Calculated properties

beta-Ga2O3 (C2/m, No. 12), substitutional Li on the Ga site, Ga site in a shell of 4 O, mean radius 1.84 Å, charge states 0 and -1 with net moments of 2 μB and 1 μB respectively by HISS (remark: this method missed its lab check) → ε(0/−1) − Ev 1.97 eV, Ec − ε(0/−1) 3.42 eV
the gas-phase dissociative electron attachment e⁻ + SiMe2(iBu) → SiMe(iBu) + CH3⁻ by PBE0-D3(BJ)//ωB97X-D3(BJ) (remark: not checked against measurements) → thermodynamic threshold (T = 0 K) 2.89 eV
GaN, substitutional Fe on the Ga site, N↑ − N↓ equivalent to 5 μB at q = 0 and 4 μB at q = -1 by r²SCAN (remark: one charge would lose its carrier to a band; this level is far from its measurements) → generalized coordinate change ΔQ, charge states 0/-1 0.83 amu^½ Å, maximum displacement of any atom between the q = 0 and q = -1 geometries 0.07 angstrom
B1 HfN by rev-vdW-DF2 (remark: not checked against measurements) → enthalpy of formation -1.85 eV atom⁻¹; vs experimental value: formation enthalpy = -88.2 kcal/mol (B1, 298 K)
amorphous In-Zn oxide (In:Zn = 1:3), O atom (neighbours Zn at 2.02 Å (which has 4 O), Zn at 2.04 Å (4 O), In at 2.13 Å (5 O), In at 2.57 Å (6 O), In at 2.62 Å (5 O); 1.77 Å from the defect) at an O vacancy (charge +2; the missing O was bonded to 3 In and 1 Zn; nearest metals In at 2.0 Å, In at 2.2 Å, In at 2.6 Å, Zn at 2.8 Å and Zn at 2.9 Å), 1 eV broadening, energy scale calibrated to ZnO's measured peak by r2SCAN with half a core hole (remark: not checked against measurements; a learned potential made the glass; includes a lasting rearrangement of the glass) → absolute height of the 1st of 4 peaks in the oxygen K-edge absorption spectrum 1.17 Mb, σ_abs at O K-edge peak 2 of 4 0.86 Mb, O K-edge XANES peak cross-section (peak 3 of 4) 0.51 Mb, σ_abs at the 4th of 4 O K-edge maxima 0.50 Mb
surface reaction SiFI2(a) → SiFI(a) + I(a) on the Si termination of hexagonal MoSi2(10-11) by harmonic transition-state theory on r2SCAN+rVV10//rev-vdW-DF2 (remark: the same calculation in rev-vdW-DF2 missed its lab check on barriers; the surface itself rearranges) → 300 °C reverse rate constant per site at unit coverages, log10(k/s⁻¹) 3.8
hexafluoroacetylacetone (enol) adsorbed on hydroxylated anatase TiO2(001), with 4.7 terminal OH per nm², coverage 0.78 per nm², intact by r2SCAN+rVV10 (remark: the real surface's reconstruction is left out) → surface deformation energy 0.06 eV, adsorbate preparation energy 0.05 eV, interaction energy of the deformed adsorbate and surface -1.01 eV, dispersion component of the adsorption energy from the nonlocal correlation functional -0.47 eV
a shorted capacitor of polar (Pca21) Hf0.5Zr0.5O2 (001) between CoSi2(110) electrodes, 8 cation planes thick, ordered alloy, fluorite-type CoSi2 strained to fit the film, abrupt single-domain model, polarization counted from cubic fluorite, at the interface that the polarization points away from by r2SCAN+rVV10 (remark: not checked against measurements) → areal density of Zr(film)–Si(electrode) contacts 7.6 per nm², shortest contact distance between film Zr and electrode Si atoms 2.92 angstrom, avg. contact length, film Zr to electrode Si 3.15 angstrom, areal density of Hf(film)–Co(electrode) contacts 1.3 per nm², shortest contact distance between film Hf and electrode Co atoms 3.55 angstrom, avg. contact length, film Hf to electrode Co 3.55 angstrom
2H-WS2, substitutional Ir on the W site, μi = μi(pure element) for every species by r2SCAN+rVV10 with HSE06 band edges (remark: not checked against measurements) → defect formation energy E^f for a mid-gap Fermi level 4.23 eV, most stable charge state with the Fermi level at midgap 0.00 e
zinc blende Ge0.5Si0.5, substitutional W on the Si site, ordered structure, neutral charge state, 2 unpaired electrons, defect concentration 1×10²⁰ cm⁻³ by HSE06 (partly with r2SCAN force constants) + T-matrix and Boltzmann transport (remark: the same calculation in r2SCAN missed its lab check; leaves out scattering by the defect's spin or reorientation; from a small supercell, whose images affect the defect strongly; the real, disordered material conducts heat much less well) → lattice thermal conductivity κL at 200 K 50.2 W/m-K, lattice thermal conductivity κL at 400 K 30.9 W/m-K, lattice thermal conductivity κL at 600 K 23.9 W/m-K
isolated HfO2(110) slab of 5 cation layers cleaved from the bulk polar orthorhombic Pmn21 phase, indexed with a = 3.4 Å, b = 5.1 Å, c = 3.8 Å, coverage of 4 H2O per 47 Å² on each surface by r2SCAN+rVV10 (remark: not checked against measurements; sensitive to the arrangement of H; the k-mesh can miss a band edge) → VBM depth below the mean vacuum level of the two faces 5.91 eV, EA (average of both surfaces) 1.48 eV, theoretical band gap (counting any surface states) 4.43 eV
polar dissociation of an isolated NbBr4 molecule to NbBr3⁺ and Br⁻ by electron impact by ωB97M-V//ωB97X-D3(BJ) (remark: not checked against measurements) → thermodynamic threshold (T = 0 K) 8.00 eV
monoclinic ZrO2 (P21/c, No. 14), O-site vacancy neighboring H in an interstitial position, charge -2, spin 1/2, on the O site with 4 Zr at a mean 2.21 Å, about C1 symmetry, nucleus: O with 4 Zr at 2.13 to 2.29 Å, 2.29 Å from the atom with the most spin by HSE → oxygen-17 hyperfine interaction tensor eigenvalue closest to zero -0.24 MHz, intermediate-magnitude principal value of the ¹⁷O hyperfine tensor -1.04 MHz, ¹⁷O principal hyperfine coupling constant (largest in magnitude) -9.72 MHz, core-polarisation term of the isotropic ¹⁷O HFCC 1.35 MHz
clean Cu(111) surface, tetrakis(dimethylamido)hafnium adsorbed on a full inhibitor layer of iodoethane (bound by EtI → C2H5* + I*; 2.7 per nm²), A = 1.48 nm² per cell by r2SCAN+rVV10 → minimum H(molecule)–I(inhibitor) distance 3.07 angstrom, z-position of the precursor Hf relative to the top heavy atom of the undisturbed layer 3.8 angstrom, sum of the Bader net atomic charges over the adsorbed molecule 0.00 e
amorphous In-Ga-Zn-O (In:Ga:Zn = 2:1:1), H atom (neighbours In at 1.81 Å (which has 4 O), In at 1.94 Å (5 O); nearest O at 2.56 and 2.64 Å) at an O vacancy holding two H (charge +2; as one H on metal and a hydroxyl; the missing O was bonded to 3 In; nearest metals In at 1.9 Å, In at 2.1 Å, In at 2.3 Å, In at 3.1 Å and Ga at 3.3 Å) by LAK on r2SCAN geometries (remark: such values missed their lab check, which had only other elements; a learned potential made the glass) → ²H quadrupole coupling C_Q (eQV_zz/h) 0.064 MHz, electric field gradient asymmetry parameter 0.23
a-In-Ga-O (cation ratio In:Ga = 1:1), O atom (neighbours Ga at 1.87 Å (which has 4 O), In at 2.14 Å (5 O), In at 2.14 Å (4 O); 2.34 Å from the defect) at an O vacancy (charge +1; the missing O was bonded to 2 In and 1 Ga; nearest metals Ga at 1.7 Å, In at 1.9 Å, In at 2.7 Å, Ga at 3.1 Å and Ga at 3.3 Å) by LAK on r2SCAN geometries (remark: a learned potential made the glass; this form is never the stable one in HSE06) → s-orbital spin population in the atom's PAW sphere 0.005 electrons, atomic p spin population (PAW sphere) 0.071 electrons